Relaxed structures from a DFT study of these cases:
- a 2-atom In cluster on Pt(111)
- a single In adatom on Pt(111)
- a 3-atom In cluster on Pt(111)
- a 4-atom In cluster on Pt(111)
- a 5-atom In cluster on Pt(111)
- a 6-atom In cluster on Pt(111)

They can include metastable forms and reference structures, such as a clean host or a free molecule. Learned potentials proposed many of the starting structures, and made any amorphous part.

A slab (In6Pt64), relaxed in PBEsol with the first 32 atoms held:
70
Lattice="11.0829 0 0 5.5415 9.5981 0 0 0 25.2529" pbc="T T F"
Pt 1.386 0.799 1.996
Pt 4.156 0.799 1.996
Pt 6.927 0.799 1.996
Pt 9.698 0.799 1.996
Pt 2.771 3.199 1.996
Pt 5.542 3.199 1.996
Pt 8.312 3.199 1.996
Pt 11.083 3.199 1.996
Pt 4.156 5.599 1.996
Pt 6.927 5.599 1.996
Pt 9.698 5.599 1.996
Pt 12.469 5.599 1.996
Pt 5.542 7.998 1.996
Pt 8.312 7.998 1.996
Pt 11.083 7.998 1.996
Pt 13.853 7.998 1.996
Pt 2.771 1.6 4.258
Pt 5.542 1.6 4.258
Pt 8.312 1.6 4.258
Pt 11.083 1.6 4.258
Pt 4.156 4 4.258
Pt 6.927 4 4.258
Pt 9.698 4 4.258
Pt 12.469 4 4.258
Pt 5.542 6.399 4.258
Pt 8.312 6.399 4.258
Pt 11.083 6.399 4.258
Pt 13.853 6.399 4.258
Pt 6.927 8.799 4.258
Pt 9.698 8.799 4.258
Pt 12.469 8.799 4.258
Pt 15.239 8.799 4.258
Pt 2.763 0 6.508
Pt 5.538 0.003 6.51
Pt 8.308 0 6.521
Pt 11.075 0.006 6.52
Pt 1.389 2.398 6.517
Pt 4.153 2.402 6.522
Pt 6.925 2.398 6.503
Pt 9.696 2.39 6.509
Pt 2.769 4.79 6.508
Pt 5.544 4.801 6.511
Pt 8.315 4.798 6.499
Pt 11.077 4.796 6.514
Pt 6.925 7.199 6.513
Pt 9.695 7.198 6.513
Pt 12.459 7.196 6.515
Pt 15.237 7.199 6.506
Pt 1.391 0.809 8.818
Pt 4.14 0.764 8.807
Pt 6.893 0.825 8.829
Pt 5.576 3.209 8.807
Pt 8.316 3.212 8.782
Pt 11.057 3.185 8.789
Pt 4.156 5.602 8.799
Pt 6.957 5.584 8.824
Pt 9.671 5.583 8.836
Pt 12.441 5.587 8.81
Pt 5.548 7.989 8.812
Pt 8.314 7.997 8.802
Pt 11.067 8.017 8.822
Pt 13.84 7.985 8.789
Pt 9.671 0.823 8.87
Pt 2.747 3.191 8.852
In 4.381 2.216 11.037
In 0.15 0.043 11.065
In 13.793 4.905 11.087
In 5.625 6.336 11.054
In 10.969 6.486 11.051
In 13.568 9.445 11.059

A slab (In6Pt64), relaxed in RPBE with the first 32 atoms held:
70
Lattice="11.2939 0 0 5.6469 9.7808 0 0 0 25.7336" pbc="T T F"
Pt 1.412 0.815 2.034
Pt 4.235 0.815 2.034
Pt 7.059 0.815 2.034
Pt 9.883 0.815 2.034
Pt 2.824 3.26 2.034
Pt 5.647 3.26 2.034
Pt 8.471 3.26 2.034
Pt 11.294 3.26 2.034
Pt 4.235 5.705 2.034
Pt 7.059 5.705 2.034
Pt 9.883 5.705 2.034
Pt 12.706 5.705 2.034
Pt 5.647 8.15 2.034
Pt 8.471 8.15 2.034
Pt 11.294 8.15 2.034
Pt 14.117 8.15 2.034
Pt 2.824 1.631 4.339
Pt 5.647 1.631 4.339
Pt 8.471 1.631 4.339
Pt 11.294 1.631 4.339
Pt 4.235 4.076 4.339
Pt 7.059 4.076 4.339
Pt 9.883 4.076 4.339
Pt 12.706 4.076 4.339
Pt 5.647 6.521 4.339
Pt 8.471 6.521 4.339
Pt 11.294 6.521 4.339
Pt 14.117 6.521 4.339
Pt 7.059 8.966 4.339
Pt 9.883 8.966 4.339
Pt 12.706 8.966 4.339
Pt 15.529 8.966 4.339
Pt 1.416 2.434 6.637
Pt 4.229 2.435 6.643
Pt 7.052 2.438 6.616
Pt 9.884 2.441 6.606
Pt 5.643 4.892 6.615
Pt 8.471 4.899 6.615
Pt 11.292 4.896 6.618
Pt 14.114 4.892 6.618
Pt 12.697 7.344 6.64
Pt 15.525 7.339 6.639
Pt 5.656 9.774 6.647
Pt 14.114 9.776 6.625
Pt 7.057 7.343 6.65
Pt 9.881 7.345 6.654
Pt 8.469 9.778 6.678
Pt 11.285 9.775 6.655
Pt 9.881 0.837 8.938
Pt 5.667 3.275 8.949
Pt 8.474 3.258 8.933
Pt 11.284 3.256 8.941
Pt 7.055 5.666 8.943
Pt 12.702 5.699 8.949
Pt 4.242 0.831 9.036
Pt 7.108 0.849 8.974
Pt 2.811 3.301 8.973
Pt 9.883 5.644 8.979
Pt 4.235 5.673 8.977
Pt 5.619 8.137 9.023
Pt 8.462 8.126 9.033
Pt 14.092 8.167 8.994
Pt 1.392 0.832 9.067
Pt 11.298 8.136 9.05
In 5.925 0.163 11.272
In 2.891 1.99 11.301
In 9.894 6.995 11.291
In 15.267 7.154 11.287
In 6.927 8.862 11.301
In 9.281 9.386 13.558

A slab (In6Pt64), relaxed in PBEsol with the first 32 atoms held:
70
Lattice="11.0829 0 0 5.5415 9.5981 0 0 0 25.2529" pbc="T T F"
Pt 1.386 0.799 1.996
Pt 4.156 0.799 1.996
Pt 6.927 0.799 1.996
Pt 9.698 0.799 1.996
Pt 2.771 3.199 1.996
Pt 5.542 3.199 1.996
Pt 8.312 3.199 1.996
Pt 11.083 3.199 1.996
Pt 4.156 5.599 1.996
Pt 6.927 5.599 1.996
Pt 9.698 5.599 1.996
Pt 12.469 5.599 1.996
Pt 5.542 7.998 1.996
Pt 8.312 7.998 1.996
Pt 11.083 7.998 1.996
Pt 13.853 7.998 1.996
Pt 2.771 1.6 4.258
Pt 5.542 1.6 4.258
Pt 8.312 1.6 4.258
Pt 11.083 1.6 4.258
Pt 4.156 4 4.258
Pt 6.927 4 4.258
Pt 9.698 4 4.258
Pt 12.469 4 4.258
Pt 5.542 6.399 4.258
Pt 8.312 6.399 4.258
Pt 11.083 6.399 4.258
Pt 13.853 6.399 4.258
Pt 6.927 8.799 4.258
Pt 9.698 8.799 4.258
Pt 12.469 8.799 4.258
Pt 15.239 8.799 4.258
Pt 0.001 -0.001 6.516
Pt 2.765 0 6.542
Pt 1.388 2.394 6.514
Pt 4.151 2.396 6.519
Pt 6.92 2.398 6.497
Pt 9.697 2.4 6.491
Pt 5.538 4.8 6.5
Pt 8.312 4.804 6.497
Pt 11.082 4.802 6.499
Pt 13.849 4.801 6.498
Pt 6.923 7.2 6.519
Pt 9.696 7.203 6.525
Pt 12.463 7.201 6.514
Pt 15.231 7.197 6.511
Pt 11.078 9.593 6.524
Pt 13.85 9.595 6.504
Pt 4.161 0.811 8.836
Pt 6.975 0.838 8.798
Pt 9.692 0.824 8.776
Pt 2.757 3.243 8.805
Pt 5.558 3.213 8.79
Pt 8.312 3.199 8.774
Pt 11.069 3.196 8.78
Pt 9.696 5.534 8.805
Pt 4.153 5.564 8.812
Pt 6.924 5.564 8.783
Pt 12.463 5.59 8.788
Pt 5.515 7.99 8.812
Pt 8.302 7.983 8.837
Pt 13.822 8.016 8.818
Pt 1.357 0.821 8.874
Pt 11.089 7.979 8.853
In 5.796 0.129 11.022
In 2.835 1.89 11.045
In 9.687 6.904 11.037
In 15.063 7.089 11.027
In 6.781 8.684 11.059
In 9.087 9.206 13.066
